First-principles data

r2SCAN gives the lanthanum yttrium palladium oxide LaY3Pd4O10 in Pm (remark: without LO-TO splitting) a highest Γ-point phonon frequency of 611 cm^-1.